Simulation summary

| formula | space group | system | method | result |
|---|---|---|---|---|
| W2SSe3 | P3m1 | neutral W-on-Se antisite (site 1 of 3), 24-atom cell | rev-vdW-DF2 | mean outward shift of the defect site's first shell of neighbours -0.095 Å; largest shift of a host atom 0.096 Å |
| Cu4OS | P-43m | - | PBEsol | birefringence (extraordinary less ordinary index) 0.000 |
| TiW7 | P2/m | Zr substitutional on Ti, 1 out of 4 | r2SCAN | substitution energy 0.88 eV |
| Fe4Pt3Pd | Cmmm | - | PBEsol | density of states within about 0.4 eV of the Fermi level 0.752 states/eV per atom; spin polarisation near the Fermi level -49.33 %; largest spin moment on one atom 2.965 μB |